At the r²SCAN, of the electrons alone, at long wavelengths level, cubic GaRb3F6 (space group Fm-3m) shows a n of 1.428 and an optical anisotropy Δn of 0.000.
At the r²SCAN, of the electrons alone, at long wavelengths level, dolomite-type BaTiB2O6 shows a n of 1.955 and an optical anisotropy Δn of 0.230.
At the r²SCAN, of the electrons alone, at long wavelengths level, SrAl2O4 (space group P21) shows a n of 1.660 and an optical anisotropy Δn of 0.010. In the lab, SrAl2O4 (P21) shows a refractive index of 1.649 (at 589 nm, least principal value).
At the r²SCAN, of the electrons alone, at long wavelengths level, orthorhombic GeCl2 (space group Pnma) shows a n of 1.972 and an optical anisotropy Δn of 0.324.